Simulation summary

Formula, Symmetry, Case, Theory, Remark, Result
In3PdSr3, C2/m, -, DFT (r2SCAN), -, formation energy -0.60 eV per atom
Cs3CeAc2Te6, C2/m, -, r²SCAN+rVV10, -, formation energy -1.74 eV per atom
IrNi2Pd, Pmmm, -, DFT (r2SCAN), -, mean spins with what they induce (Ni) 1.05 μB
ClErO4W, C2/m, -, DFT (r2SCAN), elastically unstable, elastic constant (C11) 163 GPa; elastic constant (C12) 46.3 GPa; elastic constant (C13) 70.5 GPa; elastic constant (C22) 170 GPa; elastic constant (C23) 26.8 GPa; elastic constant (C33) 125 GPa
CuNbNiZn, P4mm, -, DFT (r2SCAN), -, field gradient Vzz (Nb) -2.92 ×10²¹ V/m²; field gradient's asymmetry (Nb) 0.00; quadrupole coupling size (Nb) 22.6 MHz; highest NQR line (Nb) 3.77 MHz; field gradient Vzz (Ni) 0.41 ×10²¹ V/m²; field gradient's asymmetry (Ni) 0.00
Ba2Rh2SiSn, P4mm, -, r²SCAN+rVV10, "metallic, and in good metals electrons carry most of the heat", bulk over shear modulus 1.59; longitudinal sound speed 3.10 km/s; transverse sound speed 1.81 km/s; mean sound speed 2.01 km/s; Debye temperature 194 K; minimum lattice thermal conductivity 0.39 W/(m K)
Mn3In2Sb3O14, C2/m, 121Sb Mössbauer spectrum, DFT (r2SCAN), -, mean isomer shift against InSb 8.45 mm/s
CaMg15, P-6m2, -, DFT (r2SCAN), -, plasma frequency 5.29 eV; rms Fermi velocity 7.44 ×10⁵ m/s; resistivity times mean free path 13.9 ×10⁻¹⁶ Ω m²; lowest plasma frequency 4.45 eV; highest plasma frequency 5.67 eV; resistivity times mean free path along best axis 12.4 ×10⁻¹⁶ Ω m²
Bi2SbTe3, P-3m1, -, r²SCAN+rVV10, -, reflectance (450 nm) 75 %; reflectance (550 nm) 71 %; reflectance (633 nm) 71 %; reflectance (650 nm) 70 %
CdCeK2O4, P2/m, -, DFT (r2SCAN), -, volume 16.1 Å³ per atom
MgPdIn4, I4/mcm, -, DFT (r2SCAN), -, quadrupole coupling size (Pd) 20.7 MHz; highest NQR line (Pd) 6.21 MHz; field gradient Vzz (In) -5.09 ×10²¹ V/m²; field gradient's asymmetry (In) 0.64; quadrupole coupling size (In) 95.1 MHz; highest NQR line (In) 15.3 MHz
EuPd2Sn2, P4/nmm, -, DFT (r2SCAN), -, density 8.82 g/cm³
GeSSc4Se2, P2/m, -, DFT (r2SCAN), -, interband ε2 (3 eV) 6.9; interband ε2 (5 eV) 7.9
CeMo2O9Sb, C2/c, -, r²SCAN+U, -, magnetic moment 0.08 μB per atom
BiSbO3, C2/c, -, DFT (r2SCAN), -, r2SCAN gap without the coupling 2.45 eV
Bi2InRb3S6, C2/m, -, r²SCAN+rVV10, -, "electrons per atom (filled shells, Rb 4p) 6.0; band centre from the valence band top (filled shells, Rb 4p) -10.58 eV; electrons per atom (filled shells, Bi 6s) 2.0; band centre from the valence band top (filled shells, Bi 6s) -9.47 eV; electrons per atom (filled shells, Bi 6p) 2.1; electrons per atom (filled shells, In 5s) 0.9"
Au3Mg4, R-3m, -, DFT (r2SCAN), -, plasma frequency 5.65 eV; rms Fermi velocity 9.64 ×10⁵ m/s; resistivity times mean free path 15.8 ×10⁻¹⁶ Ω m²; lowest plasma frequency 4.36 eV; highest plasma frequency 6.20 eV; resistivity times mean free path along best axis 13.5 ×10⁻¹⁶ Ω m²
Ga6GeTe10, C2, -, r²SCAN+rVV10, -, nearest neighbours (Ga–Te) 2.57 Å; nearest neighbours (Ge–Te) 2.94 Å
CuF6RhTl2, Fm-3m, -, DFT (r2SCAN), -, electron density of states mass 1.7 m_e; effective density of conduction states at 300 K 5.5e+19 per cm³; distance to the next conduction band 1.19 eV; hole mass 1.5 m_e; hole density of states mass 15 m_e; effective density of valence states at 300 K 1.4e+21 per cm³
BaHfO6SrZr, P21, -, DFT (r2SCAN), -, gap slope with pressure 20.0 meV/GPa; theoretical gap slope with log volume -3.21 eV; theoretical least direct gap slope with log volume -3.45 eV; hydrostatic bulk modulus 161 GPa
COs2Zr4, Fd-3m, -, DFT (r2SCAN), -, unscreened plasma energy of free electrons 1.95 eV; lowest plasmon 20.45 eV; plasmonic quality −ε1/ε2 at 633 nm 0.07; sunlight absorbed by an opaque piece 40 %; daylight through a 10 nm film 19 %; mean interband ε2 from 800 to 2500 nm 49
Co2HfNb4Se12, C2/m, -, r²SCAN+rVV10, -, site moments (Co) 0.03 μB; site moments (Hf) 0.06 μB
Li2Na3NpO6, C2/m, -, DFT (r2SCAN), -, volume 11.3 Å³ per atom
K3P, P63/mmc, -, r²SCAN+rVV10 shifted to the HSE06 gap, -, refractive index at 589 nm (across c) 2.88; refractive index at 589 nm (along c) 2.99